Calculated properties

crystal  space group  case  theory  remark  result
AgGaGeSe4  I-4, no. 82  (110) face  r²SCAN+rVV10  perhaps lowered by a distortion  surface energy 0.60 J/m²
Ag2Ti4O9  P-3c1, no. 165  -  HSE06  -  volume 11.4 Å³ per atom
Y2SbTe4  R-3m, no. 166  -  vdW-DF-cx  -  volume 33.5 Å³ per atom
In3GeO6  R-3, no. 148  -  r2SCAN  -  density 6.77 g/cm³; energy above competing phases 132 meV/atom; cohesive energy 4.48 eV/atom; states at Fermi level 0.09 per eV per atom
Ti4BCS2  P-3m1, no. 164  spin-orbit: if heavy  r2SCAN  -  resistivity at 300 K of a square wire 8 nm wide in r2SCAN, with any correction for spin-orbit coupling 39.0 μΩ cm
InS  R3m, no. 160  -  r²SCAN+rVV10  -  shear modulus 18 GPa; Young's modulus 45 GPa
ScIn5Se3S6  P6_3cm, no. 185  -  r²SCAN+rVV10, without spin-orbit coupling, averaged at 300 K, over all directions  -  mean hole mass 0.91 mₑ
CsYCuTe3  Cmcm, no. 63  -  optB86b-vdW  -  volume 33.9 Å³ per atom